Relaxed structures from a DFT study of interstitial Zn at the 90° Shockley partial in Si (Fd-3m)

They can include metastable forms and reference structures, such as a clean host or a free molecule. Learned potentials proposed many of the starting structures, and made any amorphous part.

The defect in the dipole's cell (Si576Zn), relaxed in r2SCAN:
577
Lattice="18.8433 -18.9121 -0.0004 21.0148 18.9121 -0.0003 0 0 15.3992" pbc="T T T"
Si 16.479 -12.982 0.035
Si 23.092 -12.994 0.047
Si 18.691 -12.199 0.035
Si 25.263 -12.158 0.043
Si 11.94 -9.84 0.026
Si 18.647 -9.84 0
Si 7.475 -6.657 0.047
Si 9.705 -5.787 0.045
Si 30.771 3.399 0.037
Si 30.743 5.811 0.031
Si 32.972 6.676 0.036
Si 26.265 9.039 0.005
Si 21.791 9.843 0.001
Si 28.5 9.857 0.028
Si 15.17 12.175 0.019
Si 21.756 12.204 0.032
Si 17.349 12.995 0.024
Si 23.972 12.991 0.043
Si 21.018 -16.156 0.093
Si 16.591 -15.34 0.068
Si 9.692 -3.372 0.068
Si 31.822 -2.919 0.063
Si 5.068 -2.753 0.103
Si 38.015 -0.393 0.129
Si 35.792 0.419 0.144
Si 35.403 2.77 0.065
Si 8.653 2.898 0.131
Si 4.35 3.565 0.1
Si 17.256 15.344 0.064
Si 23.873 15.352 0.081
Si 19.433 16.154 0.074
Si 2.488 0.398 0.177
Si 4.743 -0.396 0.254
Si 31.488 -0.629 0.385
Si 9.09 0.619 0.535
Si 29.289 -0.61 1.381
Si 11.355 0.631 1.434
Si 15.732 -0.392 1.701
Si 19.868 -3.563 1.846
Si 26.431 -3.561 1.844
Si 13.143 -3.469 1.829
Si 28.655 -2.85 1.785
Si 22.093 -2.773 1.846
Si 15.44 -2.738 1.829
Si 22.381 -0.44 1.841
Si 17.991 0.396 1.773
Si 18.287 2.744 1.829
Si 11.778 2.912 1.791
Si 20.528 3.541 1.847
Si 13.991 3.603 1.811
Si 14.055 5.943 1.848
Si 15.305 -9.829 1.926
Si 21.952 -9.845 1.925
Si 28.524 -9.794 1.873
Si 17.532 -9.056 1.919
Si 24.149 -9.035 1.917
Si 30.728 -6.755 1.866
Si 17.549 -6.697 1.882
Si 24.165 -6.689 1.885
Si 19.777 -5.917 1.88
Si 26.374 -5.906 1.864
Si 13.087 -5.847 1.881
Si 24.71 0.316 1.906
Si 25.024 2.707 1.893
Si 27.347 3.461 1.868
Si 20.638 5.901 1.877
Si 27.387 5.872 1.907
Si 16.262 6.708 1.871
Si 22.875 6.686 1.892
Si 29.637 6.657 1.95
Si 9.692 6.802 1.867
Si 16.282 9.053 1.904
Si 22.905 9.052 1.92
Si 11.901 9.834 1.871
Si 25.137 9.837 1.93
Si 18.481 9.852 1.916
Si 17.711 -16.143 2.008
Si 19.907 -15.351 2.011
Si 13.129 -12.99 1.963
Si 19.798 -12.995 1.969
Si 15.349 -12.196 1.955
Si 21.994 -12.2 1.966
Si 10.829 -9.01 1.953
Si 10.831 -6.611 1.958
Si 32.919 -5.972 1.953
Si 6.32 -5.89 1.978
Si 32.861 -3.641 2.009
Si 6.246 -3.518 2.016
Si 35.004 -2.766 1.993
Si 8.465 -2.65 2.029
Si 32.041 2.703 1.969
Si 5.447 2.766 2.035
Si 34.245 3.556 1.98
Si 7.574 3.661 2.043
Si 7.515 5.992 1.974
Si 29.627 9.051 1.951
Si 18.443 12.207 1.95
Si 25.11 12.209 1.962
Si 20.642 12.998 1.962
Si 20.54 15.355 2
Si 22.737 16.147 2.014
Si 1.421 -0.404 2.098
Si 34.79 -0.401 2.081
Si 39.03 0.407 2.082
Si 5.81 0.418 2.204
Si 32.59 0.379 2.162
Zn 27.205 0.825 2.165
Si 8.088 -0.313 2.393
Si 12.37 -0.303 3.427
Si 14.661 0.409 3.603
Si 29.369 0.377 3.575
Si 29.616 -3.678 3.748
Si 12.021 -2.645 3.747
Si 19.044 -0.402 3.711
Si 21.283 0.399 3.73
Si 14.998 2.753 3.728
Si 10.778 3.761 3.741
Si 25.229 -9.824 3.847
Si 20.843 -9.072 3.846
Si 14.192 -9.026 3.848
Si 27.427 -9.044 3.799
Si 14.203 -6.652 3.812
Si 20.853 -6.721 3.811
Si 27.422 -6.722 3.79
Si 29.632 -5.999 3.781
Si 16.452 -5.896 3.804
Si 23.061 -5.937 3.807
Si 23.118 -3.596 3.776
Si 16.539 -3.535 3.763
Si 25.329 -2.866 3.786
Si 18.795 -2.755 3.768
Si 21.608 2.744 3.77
Si 28.663 2.698 3.752
Si 17.222 3.54 3.756
Si 23.876 3.53 3.782
Si 17.328 5.897 3.791
Si 23.986 5.895 3.81
Si 10.785 6.066 3.78
Si 19.545 6.694 3.804
Si 26.24 6.671 3.815
Si 13.001 6.751 3.777
Si 13.001 9.073 3.792
Si 19.575 9.053 3.836
Si 15.199 9.843 3.834
Si 21.792 9.842 3.848
Si 21.019 -16.156 3.945
Si 16.574 -15.35 3.927
Si 16.466 -12.991 3.891
Si 23.091 -12.995 3.897
Si 18.679 -12.211 3.889
Si 25.263 -12.158 3.892
Si 18.632 -9.855 3.851
Si 11.96 -9.81 3.877
Si 7.478 -6.658 3.898
Si 9.707 -5.787 3.896
Si 9.694 -3.372 3.918
Si 31.744 -2.807 3.903
Si 35.379 2.764 3.932
Si 30.892 3.517 3.89
Si 30.801 5.89 3.879
Si 33.014 6.721 3.887
Si 26.263 9.051 3.852
Si 28.501 9.856 3.878
Si 15.166 12.177 3.873
Si 21.758 12.203 3.881
Si 17.342 13.004 3.879
Si 23.973 12.99 3.892
Si 17.246 15.357 3.921
Si 23.875 15.351 3.932
Si 19.425 16.159 3.932
Si 5.07 -2.753 3.953
Si 25.729 -0.57 3.953
Si 37.963 -0.394 4.02
Si 2.492 0.399 4.03
Si 8.653 2.898 3.981
Si 4.35 3.565 3.95
Si 4.746 -0.396 4.105
Si 31.521 -0.45 4.061
Si 35.709 0.407 4.06
Si 9.094 0.619 4.384
Si 27.94 -0.628 5.106
Si 11.36 0.631 5.283
Si 28.49 -2.873 5.609
Si 15.725 -0.395 5.559
Si 17.981 0.394 5.633
Si 11.78 2.912 5.64
Si 27.326 3.426 5.64
Si 28.522 -9.794 5.722
Si 30.726 -6.767 5.701
Si 17.547 -6.697 5.736
Si 24.119 -6.741 5.739
Si 26.324 -6.014 5.729
Si 13.082 -5.853 5.733
Si 19.776 -5.914 5.734
Si 26.342 -3.706 5.706
Si 19.865 -3.556 5.702
Si 13.14 -3.473 5.682
Si 22.092 -2.76 5.703
Si 15.437 -2.741 5.683
Si 22.297 -0.406 5.668
Si 24.511 0.387 5.693
Si 18.283 2.741 5.68
Si 24.986 2.712 5.685
Si 20.522 3.541 5.696
Si 13.993 3.602 5.66
Si 27.367 5.826 5.709
Si 14.056 5.942 5.697
Si 20.638 5.901 5.725
Si 16.263 6.706 5.72
Si 22.875 6.687 5.736
Si 9.691 6.802 5.716
Si 11.901 9.826 5.713
Si 13.114 -13.002 5.823
Si 19.79 -13.006 5.82
Si 15.337 -12.205 5.814
Si 21.985 -12.217 5.818
Si 21.933 -9.869 5.777
Si 15.3 -9.835 5.78
Si 17.528 -9.059 5.773
Si 24.126 -9.072 5.771
Si 10.821 -9.022 5.805
Si 10.826 -6.619 5.81
Si 6.321 -5.89 5.828
Si 32.898 -5.942 5.783
Si 32.828 -3.597 5.824
Si 34.977 -2.751 5.847
Si 7.514 5.993 5.823
Si 29.617 6.63 5.795
Si 29.616 9.034 5.804
Si 16.283 9.05 5.752
Si 22.905 9.052 5.768
Si 25.136 9.84 5.779
Si 18.481 9.852 5.763
Si 18.443 12.207 5.798
Si 25.11 12.212 5.813
Si 20.643 12.996 5.81
Si 17.707 -16.148 5.861
Si 19.902 -15.358 5.863
Si 6.248 -3.518 5.865
Si 8.467 -2.65 5.879
Si 1.424 -0.406 5.948
Si 39.034 0.405 5.937
Si 32 2.703 5.862
Si 5.448 2.766 5.886
Si 34.22 3.54 5.856
Si 7.574 3.661 5.893
Si 20.539 15.353 5.85
Si 22.737 16.145 5.864
Si 34.576 -0.408 5.981
Si 32.269 0.345 6.114
Si 5.813 0.418 6.054
Si 8.091 -0.312 6.243
Si 12.369 -0.303 7.28
Si 27.77 0.328 7.293
Si 29.592 -3.693 7.546
Si 14.658 0.409 7.459
Si 27.416 -6.752 7.65
Si 29.616 -6.011 7.597
Si 23.153 -3.557 7.633
Si 16.532 -3.544 7.617
Si 18.788 -2.759 7.625
Si 25.364 -2.773 7.612
Si 12.02 -2.645 7.598
Si 19.035 -0.405 7.576
Si 25.55 -0.41 7.607
Si 21.275 0.403 7.603
Si 28.365 2.636 7.599
Si 21.611 2.749 7.617
Si 14.997 2.753 7.58
Si 17.221 3.538 7.608
Si 23.885 3.531 7.617
Si 10.78 3.762 7.591
Si 17.329 5.895 7.64
Si 10.786 6.067 7.63
Si 26.244 6.649 7.646
Si 13.002 6.751 7.625
Si 13 9.073 7.638
Si 16.467 -12.992 7.743
Si 23.09 -13 7.749
Si 18.68 -12.209 7.74
Si 25.261 -12.165 7.744
Si 11.93 -9.853 7.729
Si 18.636 -9.85 7.703
Si 25.225 -9.834 7.7
Si 14.169 -9.052 7.7
Si 20.848 -9.062 7.698
Si 27.425 -9.066 7.659
Si 7.476 -6.66 7.748
Si 14.19 -6.671 7.663
Si 20.863 -6.706 7.665
Si 16.442 -5.907 7.657
Si 23.073 -5.91 7.661
Si 9.705 -5.789 7.746
Si 30.72 3.367 7.745
Si 30.718 5.787 7.735
Si 23.984 5.894 7.656
Si 19.546 6.693 7.654
Si 32.953 6.659 7.741
Si 26.265 9.037 7.691
Si 19.576 9.053 7.684
Si 21.792 9.841 7.697
Si 15.196 9.852 7.672
Si 28.499 9.853 7.727
Si 15.158 12.191 7.702
Si 21.758 12.202 7.73
Si 17.339 13.004 7.723
Si 23.973 12.99 7.742
Si 21.018 -16.159 7.795
Si 16.574 -15.351 7.78
Si 9.694 -3.373 7.769
Si 31.739 -2.863 7.768
Si 5.071 -2.754 7.802
Si 37.937 -0.399 7.848
Si 35.379 2.761 7.788
Si 8.655 2.899 7.831
Si 4.35 3.561 7.801
Si 17.238 15.357 7.764
Si 23.876 15.35 7.781
Si 19.418 16.156 7.777
Si 2.494 0.396 7.879
Si 35.67 0.398 7.884
Si 4.749 -0.397 7.954
Si 31.259 -0.585 8.116
Si 9.095 0.62 8.234
Si 28.988 -0.619 9.036
Si 11.359 0.632 9.134
Si 15.725 -0.394 9.415
Si 30.72 -6.759 9.536
Si 26.407 -3.595 9.532
Si 13.139 -3.475 9.533
Si 28.618 -2.893 9.479
Si 15.436 -2.741 9.536
Si 22.336 -0.397 9.532
Si 17.982 0.395 9.495
Si 24.571 0.404 9.548
Si 18.287 2.743 9.531
Si 11.78 2.914 9.491
Si 20.528 3.543 9.547
Si 27.264 3.48 9.537
Si 13.993 3.604 9.512
Si 14.057 5.943 9.547
Si 21.947 -9.852 9.627
Si 15.295 -9.842 9.629
Si 28.524 -9.803 9.579
Si 17.524 -9.06 9.623
Si 24.142 -9.046 9.62
Si 17.548 -6.698 9.587
Si 24.154 -6.704 9.586
Si 32.907 -5.971 9.635
Si 13.08 -5.856 9.584
Si 19.777 -5.91 9.586
Si 26.358 -5.933 9.564
Si 19.873 -3.552 9.556
Si 22.103 -2.75 9.558
Si 24.959 2.742 9.558
Si 20.638 5.902 9.577
Si 27.339 5.857 9.584
Si 16.264 6.708 9.566
Si 22.875 6.686 9.587
Si 9.694 6.795 9.57
Si 16.282 9.053 9.592
Si 22.905 9.05 9.618
Si 11.898 9.831 9.556
Si 25.139 9.83 9.624
Si 18.482 9.85 9.612
Si 18.442 12.205 9.643
Si 17.712 -16.147 9.708
Si 19.907 -15.354 9.711
Si 13.099 -13.018 9.669
Si 19.796 -12.999 9.67
Si 15.325 -12.212 9.66
Si 21.992 -12.205 9.667
Si 10.815 -9.028 9.655
Si 10.824 -6.623 9.659
Si 6.32 -5.892 9.677
Si 32.84 -3.641 9.677
Si 6.247 -3.52 9.714
Si 34.977 -2.76 9.693
Si 8.466 -2.651 9.728
Si 31.964 2.66 9.695
Si 5.449 2.764 9.735
Si 34.189 3.523 9.694
Si 7.576 3.659 9.743
Si 7.515 5.99 9.675
Si 29.599 6.623 9.651
Si 29.612 9.029 9.653
Si 25.112 12.204 9.659
Si 20.642 12.993 9.658
Si 20.539 15.351 9.694
Si 22.736 16.144 9.71
Si 1.416 -0.408 9.788
Si 34.61 -0.413 9.832
Si 39.021 0.403 9.766
Si 5.818 0.418 9.902
Si 32.322 0.314 9.974
Si 8.094 -0.313 10.091
Si 12.367 -0.303 11.131
Si 28.04 0.31 11.099
Si 14.656 0.411 11.312
Si 29.644 -3.733 11.423
Si 12.017 -2.645 11.447
Si 19.055 -0.403 11.431
Si 25.748 -0.405 11.382
Si 28.405 2.647 11.44
Si 14.999 2.755 11.43
Si 10.779 3.759 11.443
Si 25.229 -9.826 11.548
Si 20.855 -9.053 11.546
Si 14.17 -9.05 11.549
Si 27.424 -9.047 11.503
Si 14.193 -6.669 11.513
Si 20.879 -6.695 11.512
Si 27.421 -6.726 11.49
Si 29.637 -6.039 11.464
Si 16.445 -5.904 11.506
Si 23.093 -5.893 11.507
Si 16.537 -3.541 11.468
Si 23.19 -3.537 11.477
Si 18.795 -2.755 11.477
Si 25.413 -2.747 11.457
Si 21.304 0.404 11.463
Si 21.606 2.753 11.478
Si 17.225 3.542 11.459
Si 23.869 3.542 11.489
Si 17.329 5.9 11.491
Si 23.976 5.903 11.517
Si 10.786 6.064 11.483
Si 19.549 6.691 11.508
Si 26.231 6.668 11.518
Si 13 6.755 11.474
Si 12.998 9.078 11.485
Si 19.576 9.05 11.535
Si 15.201 9.836 11.522
Si 21.024 -16.156 11.641
Si 16.571 -15.35 11.622
Si 16.467 -12.99 11.588
Si 23.094 -12.995 11.597
Si 18.681 -12.204 11.587
Si 25.264 -12.159 11.593
Si 11.933 -9.85 11.577
Si 18.642 -9.845 11.551
Si 7.475 -6.66 11.597
Si 9.703 -5.79 11.595
Si 9.692 -3.374 11.618
Si 31.783 -2.893 11.627
Si 5.07 -2.755 11.65
Si 35.375 2.758 11.624
Si 30.738 3.378 11.591
Si 4.354 3.565 11.648
Si 30.727 5.793 11.583
Si 32.957 6.663 11.588
Si 26.26 9.049 11.552
Si 21.795 9.834 11.551
Si 28.497 9.853 11.578
Si 15.168 12.168 11.552
Si 21.759 12.197 11.58
Si 17.343 12.999 11.571
Si 23.974 12.984 11.589
Si 23.876 15.346 11.628
Si 17.246 15.351 11.608
Si 19.424 16.155 11.622
Si 37.96 -0.397 11.695
Si 2.499 0.399 11.715
Si 35.703 0.4 11.727
Si 8.653 2.898 11.681
Si 4.75 -0.398 11.797
Si 31.348 -0.61 11.976
Si 9.091 0.619 12.085
Si 29.107 -0.602 12.947
Si 11.355 0.631 12.984
Si 28.654 -2.875 13.327
Si 15.731 -0.394 13.263
Si 17.991 0.395 13.344
Si 11.78 2.912 13.341
Si 28.523 -9.793 13.424
Si 30.734 -6.772 13.403
Si 17.557 -6.692 13.434
Si 24.165 -6.692 13.434
Si 13.08 -5.854 13.431
Si 19.789 -5.903 13.432
Si 26.371 -5.917 13.414
Si 26.439 -3.577 13.384
Si 13.139 -3.473 13.38
Si 19.892 -3.544 13.401
Si 15.435 -2.74 13.383
Si 22.13 -2.741 13.4
Si 22.425 -0.394 13.365
Si 24.699 0.395 13.354
Si 18.287 2.744 13.386
Si 24.986 2.74 13.405
Si 20.529 3.539 13.41
Si 27.288 3.474 13.382
Si 13.992 3.608 13.36
Si 14.054 5.949 13.397
Si 20.639 5.899 13.435
Si 27.353 5.854 13.435
Si 16.263 6.709 13.419
Si 9.691 6.803 13.418
Si 16.282 9.054 13.45
Si 11.903 9.823 13.415
Si 17.719 -16.142 13.549
Si 13.109 -13.011 13.515
Si 19.801 -12.994 13.516
Si 15.334 -12.206 13.507
Si 21.996 -12.199 13.514
Si 15.301 -9.836 13.476
Si 21.954 -9.845 13.475
Si 17.532 -9.054 13.47
Si 10.818 -9.024 13.503
Si 24.148 -9.036 13.468
Si 10.825 -6.621 13.508
Si 32.924 -5.994 13.485
Si 6.318 -5.89 13.527
Si 32.882 -3.671 13.525
Si 35.004 -2.764 13.545
Si 31.986 2.665 13.538
Si 34.206 3.53 13.538
Si 7.515 5.992 13.524
Si 29.608 6.629 13.499
Si 22.879 6.677 13.456
Si 22.906 9.045 13.478
Si 29.615 9.033 13.502
Si 18.482 9.849 13.461
Si 25.137 9.834 13.484
Si 18.444 12.203 13.492
Si 25.109 12.207 13.514
Si 20.644 12.993 13.507
Si 20.541 15.349 13.542
Si 19.912 -15.349 13.556
Si 6.245 -3.518 13.564
Si 8.463 -2.65 13.578
Si 1.439 -0.406 13.629
Si 39.059 0.411 13.601
Si 5.447 2.765 13.585
Si 7.574 3.66 13.594
Si 22.738 16.143 13.557
Si 34.667 -0.411 13.679
Si 32.397 0.324 13.808
Si 5.808 0.417 13.753
Si 8.086 -0.313 13.942
Si 12.365 -0.302 14.978
Si 28.097 0.322 15.012
Si 14.653 0.412 15.155
Si 27.426 -6.72 15.341
Si 29.642 -6.028 15.321
Si 29.66 -3.718 15.279
Si 16.54 -3.538 15.311
Si 23.193 -3.534 15.328
Si 18.799 -2.755 15.317
Si 25.419 -2.744 15.308
Si 12.018 -2.644 15.296
Si 19.085 -0.404 15.269
Si 25.785 -0.401 15.281
Si 21.351 0.389 15.297
Si 21.625 2.738 15.331
Si 28.44 2.669 15.297
Si 14.996 2.756 15.278
Si 17.219 3.543 15.308
Si 10.779 3.761 15.291
Si 17.326 5.9 15.342
Si 10.785 6.067 15.33
Si 13 6.755 15.328
Si 13 9.078 15.345
Si 25.231 -9.824 15.397
Si 14.177 -9.043 15.396
Si 20.86 -9.05 15.394
Si 27.426 -9.042 15.353
Si 14.196 -6.664 15.36
Si 20.882 -6.693 15.361
Si 16.448 -5.901 15.352
Si 23.096 -5.889 15.355
Si 23.9 3.502 15.356
Si 23.995 5.876 15.38
Si 19.544 6.696 15.357
Si 26.248 6.653 15.377
Si 19.574 9.055 15.386
Si 15.201 9.841 15.381
